DFT results

crystal & symmetry & case & theory & result \\
\hline
AlIn6As6Sb & R3m & at p = 2 GPa & r²SCAN & calculated band gap 0.00 eV \\
Sc2GeC & R3m & - & r2SCAN+SOC & density of states within about 0.2 eV of the Fermi level 0.222 states/eV per atom; mean Fermi velocity 7.245 10⁵ m/s \\
BaTeSe2 & P4mm & - & r²SCAN & volume 31.9 Å³ per atom \\
Mg2SrP2 & P-3m1 & - & PET-OMAD-S (machine-learned potential) & bulk modulus 54 GPa \\
Ba2AgCuTe2F2 & P-4m2 & at 4 GPa & r2SCAN+D3(BJ)-ATM & calculated smallest direct gap 1.613 eV \\
Zn7Se4S2Te & Cm & +5.4% shear, axes [001] and [010] & SevenNet-l3i5+D3(BJ) (machine-learned potential) & energy relative to the unstrained cell 6.565 meV/atom; shear stress 1.752 GPa \\
LiCd2GaSe4 & I-4 & - & GGA-PBEsol & lowest optical phonon at the zone centre (negative if imaginary) 47.93 cm⁻¹ \\
YK2O6I & Fm-3m & (001) plane strained biaxially by +2% & rVV10 & calculated band gap 1.61 eV \\